First-principles data

At the rev-vdW-DF2 level, monoclinic NbSn2PtTe8 in P2/m shows an average DOS within approximately ±0.4 eV of the Fermi level of 0.613 states/eV per atom.

According to DFT-r2SCAN, SnGe4Si in Cm has a volume per atom of 24 Å3/atom.

At the DFT-r2SCAN level, the (100) face of orthorhombic NbWMo4 in Cmm2 (9.5 Å slab) shows a vacuum work function of 4.0 eV.

At the vdW-DF-C09 level, the (110) face of cubic LiNbIrAl in F-43m (8.6 Å slab) shows a vacuum work function of 3.3 eV.

According to SevenNet-l3i5 (machine-learned potential), a neutral Ni-on-In antisite in PdNiAuIn in Pmmm (32-atom cell, from the pure elements) has a formation energy of 1.4 eV.

According to mBEEF, the (010) face of monoclinic La2AgSi in P21/m (6.6 Å slab) has an average DOS within approximately ±0.2 eV of the Fermi level of 1.014 states/eV per atom.

At the DFT-r2SCAN level, CoNiCu3Al5 in P4mm shows an a-axis length of 2.907 Å, a length of lattice vector c of 14.62 Å, a crystal density of 5.956 g/cc, a mean nearest-neighbour (NN) spacing of 2.501 Å and a separation of the closest pair of atoms of 2.452 Å.

At the DFT-r2SCAN level, the (001) surface of ScPd4As2 in P42/mnm (8.0 Å film) shows a vacuum work function of 4.7 eV.